At the HSE06 level, Cu replacing Zr (Cu_Zr) in monoclinic O₂Zr (net magnetization 3 μB (q = +2), 2 μB (q = +1)) (remark: the same atoms are lower as another defect; the spin is unsure) shows a ΔQ (+2/+1) of 2.56 amu^½ Å and a maximum atomic displacement between charge states +2 and +1 of 0.15 angstrom.
At the HISS level, a Si–vacancy defect pair (Si_Hf–V_O) in ordered Hf₀.₅Zr₀.₅O₂ (Pc, monoclinic) (O site, CN = 2 Hf + 1 Zr, ⟨d⟩ = 2.11 Å, M = 0 μB (q = 0) and 1 μB (q = -1), metastable geometry for q = 0) shows a ΔQ (0/-1) of 4.63 amu^½ Å and a maximum atomic displacement between charge states 0 and -1 of 0.62 angstrom.